{"formula": "hydroxylated monoclinic HfO₂(1̄11) surface (2.3 terminal OH/nm², 2.3 bridging OH/nm²)", "case": "surface Hf atom (bonded to 6 O, and to O of the adsorbate; 1.6 Å below the adsorbate-free surface's top heavy atom) beside the adsorbed product of the step Ru(dmbd)(CO)3 → Ru(dmbd)(CO)2* + CO (dmbd = 2,3-dimethylbutadiene), adsorption density 0.76 nm⁻²", "xc": "r²SCAN on r²SCAN+rVV10 geometries", "remark": "the product may have lower forms", "ground-state Bader charge of Hf [e]": 2.68, "Hf Bader charge (core-hole state, incl. hole charge) [e]": 2.81}
{"formula": "bare Si0.5Ge0.5(100), with buckled dimers (p(2×2))", "case": "Hf atom (bonded to 3 N and 5 C, and to Ge of the surface) of intact adsorbed HfCp(NMe2)3, coverage 0.82 per nm²", "xc": "r²SCAN on r²SCAN+rVV10 geometries", "remark": "one random arrangement of the alloy; partly dissociated, with a bond stretched by over 18%; at best metastable, as a reacted form is lower", "ground-state Bader charge of Hf [e]": 2.23, "Hf Bader charge (core-hole state, incl. hole charge) [e]": 2.08, "Bader electron gain ΔN of the adsorbate in response to core ionization (overestimates the transferred charge)": 0.37}
{"formula": "bare TiO₂ anatase (101) surface", "case": "Hf atom (bonded to 4 I, and to 2 O of the surface) of intact adsorbed HfI4, adsorption density 0.86 nm⁻²", "xc": "r²SCAN on r²SCAN+rVV10 geometries", "ground-state Bader charge of Hf [e]": 2.28, "Hf Bader charge (core-hole state, incl. hole charge) [e]": 2.12, "Bader electron gain ΔN of the adsorbate in response to core ionization (overestimates the transferred charge)": 0.40}
{"formula": "aluminum nitride (AlN)", "case": "defect pair of Hf replacing Al and Be replacing Al, charge 0, atom: Hf with 5 N at 2.00 to 2.77 Å, part of the defect", "xc": "r²SCAN", "ground-state Bader charge of Hf [e]": 2.24}